Simulation summary

[optB88-vdW] triclinic KAg2SbS3 in P-1: E_form = -0.51 eV atom⁻¹